Computed values

| Compound | Space group | Functional | Bulk modulus B_0 [GPa] |
|---|---|---|---|
| γ-Ti3O5 | C2/c | r2SCAN+U | 191 |
| Ti₃Pt₄Bi₄ | No. 121 | r2SCAN | 116 |